{"formula": "YAG (Y3Al5O12)", "sg": "Ia-3d, cubic", "case": "W atom occupying an Y lattice site", "xc": "hybrid DFT (HSE06)", "zero phonon line (electron capture at charge +2) [eV]": 3.32, "relaxation energy (electron capture at charge +2) [eV]": 1.33, "mean phonon energy (electron capture at charge +2) [meV]": 72, "lower bound on the Huang Rhys factor (electron capture at charge +2)": 18.4, "classical barrier to nonradiative capture (electron capture at charge +2) [eV]": 0.74, "emission peak if radiative (electron capture at charge +2) [eV]": 1.99}
{"formula": "amorphous SiBCN (hydrogen content 8 at.%, cell composition Si28B24N54C8H10)", "case": "one Kr atom, at one cell's lowest site, centred 2.92 Å from the nearest atom of the undisturbed glass, closest contact Kr to H 2.93 Å", "xc": "r2SCAN on r2SCAN+rVV10 geometries", "remark": "not checked against measurements; the glass is a bond-switching model", "solution energy (from the free gas, negative if bound) [eV]": -0.16}
{"formula": "amorphous Si3N4 surface with 4.3 NH2 nm⁻² and 4.3 NH nm⁻²", "case": "reaction N-H* + TiCl4 → N-TiCl3* + HCl at a full inhibitor layer of acetylacetone (enol) (bound by Hacac + NH2* → C5H7O2* + NH3; 3.4 per nm²), less one molecule per cell,, 1.16 nm² cell", "xc": "r2SCAN+rVV10", "remark": "one patch of a glass that a learned potential made; the slab has a lower form", "reacting Ti-N distance at the transition state [Å]": 1.94, "reacting N-H distance at the transition state [Å]": 1.95, "reacting Ti-Cl distance at the transition state [Å]": 3.70, "reacting H-Cl distance at the transition state [Å]": 1.30}
{"formula": "the reaction CH3C(C)CH* → CH3CC* + CH* on Al-terminated γ-TiAl(110)", "xc": "harmonic transition-state theory on rev-vdW-DF2", "remark": "this method missed its lab check on barriers", "log10 of the forward rate constant in s⁻¹ (200 °C)": 8.1, "log10 of the forward rate constant in s⁻¹ (300 °C)": 8.9, "log10 of the forward rate constant in s⁻¹ (400 °C)": 9.4, "log10 of the backward rate constant in s⁻¹ (300 °C, per site at unit coverages)": 4.6}
{"formula": "clean, unfunctionalized surface of amorphous HfO2", "case": "reaction HfCl4 → HfCl3* + Cl* at a full inhibitor layer of (dimethylamino)trimethylsilane (bound by SiMe3(NMe2) → SiC3H9* + C2H6N*; 0.8 per nm²), 1.19 nm² cell", "xc": "HSE06-D3(BJ)//r2SCAN+rVV10", "remark": "not checked against measurements; from a constrained structure, not a true saddle; one patch of a glass that a learned potential made", "transition-state energy (relative to the separated reactants) [eV]": -3.37, "activation barrier (from the adsorbed state) [eV]": 0.10, "shift of the transition-state energy by the inhibitor (inhibited less uninhibited surface, each at its best site) [eV]": 0.58}
{"formula": "an isolated pair of neutral Cl and Hg atoms", "case": "lowest electronic state found, head-on collision, by centre-of-mass energy", "xc": "scalar-relativistic ωB97M-V", "remark": "not checked against measurements", "distance of closest approach (at 1 eV) [Å]": 1.916, "distance of closest approach (at 3 eV) [Å]": 1.805, "distance of closest approach (at 10 eV) [Å]": 1.608, "distance of closest approach (at 30 eV) [Å]": 1.374, "distance of closest approach (at 100 eV) [Å]": 1.092, "distance of closest approach (at 300 eV) [Å]": 0.852}
{"formula": "S substituting for Si at the (131) twin boundary in C54 TiSi2", "case": "1.37 solute atoms per nm², with a the shortest axis and c the longest", "xc": "LAK + Landauer transport", "remark": "the same calculation in r2SCAN missed its lab check on pure metals' clean boundaries; may not be converged", "specific resistance added to the clean boundary's [fΩ m²]": 0.22, "specific resistance [fΩ m²]": 2.13, "mean electron reflection probability [%]": 57.2, "Landauer conductance per area [×10¹⁵ S/m²]": 0.2687}
{"formula": "α-cristobalite SiO2(101) surface with 4.9 NH2/nm²", "case": "band of the rock of CH3 bonded to N (mixed with the rock of CH3 bonded to C; the lower in wavenumber of 2 such; 5 modes per cell) at the reacting site after the step N-H* + Hf(NEtMe)4 → N-Hf(NEtMe)3* + HNEtMe, 1.6 nm² cell", "xc": "DFT (PBEsol)", "remark": "such values missed their lab check in r2SCAN+rVV10; one of several forms of this termination; the product may have lower forms", "harmonic wavenumber (intensity-weighted mean) [cm-1]": 1062}
{"formula": "gaseous AlEt2⁻", "case": "anion of: diethylaluminium", "xc": "ωB97M-V//ωB97X-D3(BJ)", "ground-state spin multiplicity": 1}
{"formula": "hydrogen-terminated Si(111) surface", "case": "reaction PH3(g) + H* → PH2* + H2(g) (exchange with a surface group; the two bonds swap partners) at a surface Si atom, 1.15 nm² cell", "xc": "transition-state theory on ωB97M-V//r2SCAN+rVV10 with a CCSD(T) cluster correction", "remark": "not checked against measurements", "log10 of the rate of crossing the barrier in s⁻¹ (from the gas at 1 Torr, per free site, 400 °C)": -14.2, "log10 of the rate of crossing the barrier in s⁻¹ (from the gas at 1 Torr, per free site, 600 °C)": -10.2, "log10 of the rate of crossing the barrier in s⁻¹ (from the gas at 1 Torr, per free site, 800 °C)": -7.6, "log10 of the rate of crossing the barrier in s⁻¹ (from the gas at 1 Torr, per free site, 1000 °C)": -5.8}
{"formula": "NiAl", "sg": "Pm-3m", "case": "Ti on Ni's site", "xc": "DFT (r2SCAN)", "remark": "not checked against measurements", "solution energy (against bulk Ti and bulk Ni) [eV]": 1.88}
{"formula": "porous low-k organosilicate glass (SiCOH) with two methyl groups per three Si atoms (simulated as Si27C18O45H54)", "case": "reaction Si-O + HCl → Si-Cl + H-O of one molecule with one Si-O bond, at one 1.62 Å bond picked as typical, with the attacked Si bonded to 3 O and 1 C, and the leaving O to 2 Si at an angle of 141° to the bond, in the product", "xc": "r2SCAN+rVV10", "remark": "the glass is a bond-switching model", "distance from the attacked Si to the leaving O [Å]": 3.43, "distance from the attacked Si to the molecule's Cl [Å]": 2.04, "distance from the molecule's Cl to the transferred H [Å]": 2.93, "distance from the leaving O to the transferred H [Å]": 0.97}